rhombohedral BiGaF6 in R-3 by GGA-PBEsol (remark: doubtful) → volume 15.3 Å³/atom
trigonal HfRuI6 in P-31m, biaxial ε∥ = +1.5%, (0001) plane by HSE06+D3 → calculated min. direct gap 2.668 eV, E_strain 0.447 meV atom⁻¹, direction-averaged in-plane stress σip (positive for tension) 0.167 GPa
hexagonal ZrNbGaC in P-6m2 by GGA-PBEsol (remark: without LO-TO splitting) → highest optical phonon frequency at Γ 615 cm⁻¹
tetragonal Cd2InBi in P4/mmm by HSE12s → DOS near EF (about ±0.4 eV) 0.399 states/eV per atom, highest zone-center phonon frequency of the computed cell 104.0 cm⁻¹
rhombohedral NaYSeTe in R3m by PET-MAD-S 1.6 (machine-learned potential) → volume 28.4 Å³/atom
orthorhombic ordered InAs0.4Sb0.6 in Imm2, biaxial ε∥ = -4.5%, (001) plane by r²SCAN → distance from In to its farthest first-shell neighbor 2.804 Å, strain perpendicular to the (001) plane 4.703 %
rhombohedral ZnIn4N4S in R3m, biaxial ε∥ = +2%, (0001) plane by GGA-PBEsol → volume 16.6 Å³/atom
trigonal Ta3TiC2Sn2 in P3m1 by PET-OMAD-S (machine-learned potential) → bulk modulus B 163 GPa